formula, case, theory, remark, result
"NH2- and NH-covered beta-phase Si3N4(0001) (6.0 and 6.0 per nm², respectively)", "surface N atom (bonded to 2 H and Si, and to Hf of the adsorbate; 0.1 Å above the adsorbate-free surface's top heavy atom) beside the adsorbed product of the step N-Hf(NH2)(NMe2)2* + NH3 → N-Hf(NH2)2(NMe2)* + HNMe2 (earlier: Hf(NMe2)4 binds at N-H and loses NMe2 as HNMe2, then NH3 replaces the grafted group's NMe2 with NH2, releasing HNMe2), surface coverage 0.67 nm⁻²", HSE06 ΔSCF on r2SCAN+rVV10 geometries, "its lab check passed, but had no case like this; the product may have lower forms", N 1s XPS binding energy referred to the vacuum level of the surface before adsorption and calibrated to a single measured peak 402.66 eV; N 1s binding energy shift relative to the substrate peak 2.22 eV
O(2×2)/Ru(0001) surface with hcp-site O at 1/4 ML coverage, "N atom (in C6H18N3Ti; bonded to 2 C and Ti; one of 2 alike) of the adsorbed product of the step Ti(NMe2)4 → Ti(NMe2)3* + NMe2*, surface coverage 0.99 nm⁻²", PBEsol ΔSCF on r2SCAN+rVV10 geometries, "its lab check passed, but had no case like this; the product may have lower forms; the hole is probably overscreened in this small cell", BE(N 1s) relative to the Fermi edge with single-line experimental calibration 397.87 eV
OH-terminated α-cristobalite SiO2(101) bearing 4.9 single Si–OH groups per square nanometer, "N atom (in C9H23HfN2O; bonded to 2 C and Hf; one of 2 alike) of the adsorbed product of the step O-Hf(NEtMe)3* + iPrOH → O-Hf(NEtMe)2(OiPr)* + HNEtMe (earlier: Hf(NEtMe)4 binds at O-H and loses NEtMe as HNEtMe), surface coverage 0.61 nm⁻²", HSE06 ΔSCF on r2SCAN+rVV10 geometries, "its lab check passed, but had no case like this; the product may have lower forms", N 1s XPS binding energy referred to the vacuum level of the surface before adsorption and calibrated to a single measured peak 402.70 eV
"hydroxylated monoclinic HfO2(-111), with 2.3 terminal OH and 2.3 bridging OH per nm²", "N atom (bonded to N and O) of intact adsorbed N2O, coverage 0.76 per nm²", PBEsol ΔSCF on r2SCAN+rVV10 geometries, "its lab check passed, but had no case like this; less sure, as electrons probably drifted into a level that the hole pulls down", N 1s XPS binding energy referred to the vacuum level of the surface before adsorption and calibrated to a single measured peak 410.45 eV
amorphous InGaZnO4 with 6.9 OH per nm², "N atom (bonded to 2 C and Zr, and to Ga of the surface) of intact adsorbed Zr(NMe2)4, coverage 0.86 per nm²", PBEsol ΔSCF on r2SCAN+rVV10 geometries, "its lab check passed, but had no case like this; one small patch, and a learned potential made the glass; the surface is metastable, as it has a lower form; at best metastable, as a reacted form is lower", N 1s XPS binding energy referred to the vacuum level of the surface before adsorption and calibrated to a single measured peak 403.50 eV
Si(100)-(2×1):Cl with Cl–Si–Si–Cl dimers, "N atom (in N2, which has no bond to the surface; bonded to N; one of 2 alike) of reacted N2O (split into N2 (with no bond to the surface) and O (on Si)), surface coverage 0.85 nm⁻²", HSE06 ΔSCF on r2SCAN+rVV10 geometries, "other products may be lower; less sure, as electrons probably drifted into a level that the hole pulls down; a charge-transfer final state, so the main line may lie higher", N 1s XPS binding energy referred to the vacuum level of the surface before adsorption and calibrated to a single measured peak 407.16 eV
bare AlN(10-10), "surface N atom (bonded to H and 3 Al; level with the adsorbate-free surface's top heavy atom) beside reacted H2O (split into OH (on Al) and H (on N)), coverage 1.08 per nm²", HSE06 ΔSCF on r2SCAN+rVV10 geometries, "its lab check passed, but had no case like this; other products may be lower", N 1s XPS binding energy referred to the vacuum level of the surface before adsorption and calibrated to a single measured peak 402.25 eV; N 1s binding energy shift relative to the substrate peak 1.13 eV
"bare, unpassivated (110) RuAl", "N atom (bonded to 2 C and Hf) of intact adsorbed HfCp(NMe2)3, surface coverage 1.00 nm⁻²", RPBE ΔSCF on r2SCAN+rVV10 geometries, "its lab check passed, but had no case like this; partly dissociated, with a bond stretched by over 18%; at best metastable, as a reacted form is lower; the hole is probably overscreened in this small cell; a charge-transfer final state, so the main line may lie higher", BE(N 1s) relative to the Fermi edge with single-line experimental calibration 397.89 eV
gaseous (tert-butylimido)tris(ethylmethylamido)tantalum (Ta(NtBu)(NEtMe)3), "N atom (bonded to C and Ta), one molecule in free space", HSE06 ΔSCF on r2SCAN+rVV10 geometries, "its lab check passed, but lacked some of these elements", vacuum-referenced N 1s core-level binding energy calibrated against one experimental peak 401.61 eV; N 1s chemical shift referenced to the nitrogen atom bonded to 3 H in the free NH3 molecule -3.91 eV
bare TiN(100), "surface N atom (bonded to 5 Ti, and to Hf of the adsorbate; level with the adsorbate-free surface's top heavy atom) beside intact adsorbed HfF4, coverage 0.86 per nm²", PBEsol ΔSCF on r2SCAN+rVV10 geometries, "its lab check passed, but had no case like this", BE(N 1s) relative to the Fermi edge with single-line experimental calibration 397.88 eV; N 1s binding energy shift relative to the substrate peak 0.45 eV
Si-terminated (0001) surface of 4H-SiC with one hydrogen atom adsorbed on each terminal Si, "N atom (in C6H18HfN3; bonded to 2 C and Hf; one of 3 alike) of the adsorbed product of the step Si-H* + Hf(NMe2)4 → Si-Hf(NMe2)3* + HNMe2, surface coverage 1.02 nm⁻²", HSE06 ΔSCF on r2SCAN+rVV10 geometries, "its lab check passed, but had no case like this; the product may have lower forms", N 1s XPS binding energy referred to the vacuum level of the surface before adsorption and calibrated to a single measured peak 403.26 eV
adsorbate-free Cu (111) facet, "N atom (in N2; bonded to N) of reacted N2O (split into N2 (on Cu) and O (on Cu)), surface coverage 1.14 nm⁻²", PBEsol ΔSCF on r2SCAN+rVV10 geometries, other products may be lower, BE(N 1s) relative to the Fermi edge with single-line experimental calibration 399.72 eV
gaseous N-methylmethanimine (MeNCH2), "N atom (bonded to 2 C), one molecule in free space", HSE06 ΔSCF on r2SCAN+rVV10 geometries, -, vacuum-referenced N 1s core-level binding energy calibrated against one experimental peak 405.20 eV; N 1s chemical shift referenced to the nitrogen atom bonded to 3 H in the free NH3 molecule -0.32 eV
adsorbate-free W (110) facet, "N atom (in C2H6N; bonded to 2 C, and to 2 W of the surface) of the adsorbed product of the step SiMe3* → SiMe2* + Me* (earlier: SiMe3(NMe2) dissociates at its bond to NMe2), surface coverage 0.88 nm⁻²", RPBE ΔSCF on r2SCAN+rVV10 geometries, "its lab check passed, but had no case like this; the product may have lower forms", BE(N 1s) relative to the Fermi edge with single-line experimental calibration 398.68 eV
"O-covered Ir(111) (0.25 ML, fcc sites, 2×2)", "N atom (bonded to H and 2 C, and to Ir of the surface) of intact adsorbed pyrrole, surface coverage 0.98 nm⁻²", r2SCAN ΔSCF on r2SCAN+rVV10 geometries, "its lab check passed, but had no case like this; a bond of the surface opens", BE(N 1s) relative to the Fermi edge with single-line experimental calibration 399.46 eV
"p(2×1)-O/Mo(110) (0.5 ML, threefold hollow)", "N atom (bonded to N and C, and to 2 Mo of the surface) of intact adsorbed benzotriazole, surface coverage 0.89 nm⁻²", r2SCAN ΔSCF on r2SCAN+rVV10 geometries, "its lab check passed, but had no case like this", BE(N 1s) relative to the Fermi edge with single-line experimental calibration 399.63 eV
m-phase HfO2(010) film between TiN(001) contacts, N atom (bonded to 4 Ti at 1.95 to 2.12 Å; 2.2 Å from the defect's centre; in the electrode's outer plane) at a Ti vacancy (in the electrode's outer plane) in a stack, PBEsol ΔSCF on r2SCAN geometries, "atoms' shifts narrowly missed their lab check; one small model of the interface; the stack has a lower, rebuilt form", "N 1s XPS peak position in binding energy (E_F = 0, calibrated to one measured peak) 396.24 eV; N 1s XPS chemical shift from the mean line of the electrode interior in the defect-free stack -1.02 eV; initial-state (IS) core-level shift ΔE_IS of N 1s, with the mean binding energy inside the electrode of the defect-free system taken as zero -0.91 eV; contribution of final-state effects to the nitrogen 1s XPS shift from the mean peak position inside the electrode of the defect-free system -0.11 eV"
bare C54-TiSi2(001), "N atom (bonded to 2 C and Hf; one of 2 alike) of intact adsorbed Hf(NMe2)4, coverage 0.64 per nm²", PBEsol ΔSCF on r2SCAN+rVV10 geometries, "its lab check passed, but had no case like this; the thin slab distorts; the surface is metastable, as it has a lower form", BE(N 1s) relative to the Fermi edge with single-line experimental calibration 398.38 eV
(0001)-oriented α-Al2O3 with its surface hydroxylated to 15.3 bridging OH per nm², "N atom (in C8H24N4Ta; bonded to 2 C and Ta; accepting an H bond from O; one of 4 alike) of the adsorbed product of the step O-H* + Ta(NMe2)5 → O-Ta(NMe2)4* + HNMe2, surface coverage 0.73 nm⁻²", r2SCAN ΔSCF on r2SCAN+rVV10 geometries, "its lab check passed, but had no case like this; the product may have lower forms", N 1s XPS binding energy referred to the vacuum level of the surface before adsorption and calibrated to a single measured peak 401.75 eV
amorphous Ta2O5 between TiN(001) electrodes with 5.2 more O per nm², N atom (bonded to 6 Ti at 2.07 to 2.36 Å; 2.2 Å into the electrode from the electrode's outer plane) in a stack, LAK ΔSCF on r2SCAN geometries, atoms' shifts narrowly missed their lab check; one small model of the interface, "N 1s XPS peak position in binding energy (E_F = 0, calibrated to one measured peak) 396.87 eV; N 1s core-level shift relative to the mean binding energy inside the electrode -0.33 eV"
hydroxylated anatase TiO2 (001) facet with 4.7 singly coordinated OH groups per nm², "N atom (in C6H18N3Ti; bonded to 2 C and Ti; one of 3 alike) of the adsorbed product of the step O-H* + Ti(NMe2)4 → O-Ti(NMe2)3* + HNMe2, surface coverage 0.78 nm⁻²", PBEsol ΔSCF on r2SCAN+rVV10 geometries, "its lab check passed, but had no case like this; the real surface's full reconstruction is left out; the product may have lower forms", N 1s XPS binding energy referred to the vacuum level of the surface before adsorption and calibrated to a single measured peak 403.23 eV
amorphous Al2O3 between TaN(001) electrodes with 4.8 more O per nm², N atom (bonded to 6 Ta at 2.17 to 2.27 Å; 4.4 Å into the electrode from the electrode's outer plane) in a stack, LAK ΔSCF on r2SCAN geometries, "atoms' shifts narrowly missed their lab check; one small model of the interface; the stack has a lower, rebuilt form", "N 1s XPS peak position in binding energy (E_F = 0, calibrated to one measured peak) 398.09 eV; N 1s core-level shift relative to the mean binding energy inside the electrode -0.01 eV"
"bare, unpassivated (110) InP", "N atom (in C2H6N; bonded to 2 C, and to In of the surface) of the adsorbed product of the step SiMe3(NMe2) → SiMe3* + NMe2*, surface coverage 0.68 nm⁻²", PBEsol ΔSCF on r2SCAN+rVV10 geometries, "its lab check passed, but had no case like this; the product may have lower forms", N 1s XPS binding energy referred to the vacuum level of the surface before adsorption and calibrated to a single measured peak 401.90 eV